low-density non-crystalline InGaZnO4 (mass density 5.24 g/cm³), O atom (bonded to 2 In, 1 Ga and 1 Zn at 1.91 to 2.35 Å), sample 2, generated by quenching, no defect introduced by HSE06 on r2SCAN geometries (remark: such values missed their lab check; a learned potential made the glass) → ¹⁷O quadrupole coupling constant (C_Q) 3.82 MHz